With DFT (r2SCAN), we obtain for Mo1 O6 Sb1 Sc1 (space group No. 2) a ρ of 3.43 g cm⁻³, an E_hull (compound itself excluded from the hull) of 18 meV/atom and a cohesive energy per atom of 5.66 eV atom⁻¹.
Calculations on SrMn7O8 (space group P3m1) with r²SCAN+U (remark: the magnetic order is undecided) yield a largest atomic magnetic moment of 4.07 μ_B, a spontaneous magnetization of 0.26 T and an energy of the lowest non-ferromagnetic order relative to the ferromagnetic state of -109 meV per magnetic atom.